First-principles data

| Crystal | Symmetry | System | Functional | Remark | Rate of change of the formation energy with equibiaxial tensile strain in (001), charge -2, Fermi level at the top of the valence band [meV/%] | Formation energy change per unit tensile strain under [100] uniaxial stress, q = -2, E_F at the valence band maximum [meV/%] |
|---|---|---|---|---|---|---|
| o-hafnia | Pca2₁, #29 | defect pair of Hf-site Sc and Hf-site Si, lowest formation energy configuration for each q | hybrid DFT (HSE06) | the supercell may bias an open shell's anisotropy; not checked against measurements | -92 | 14 |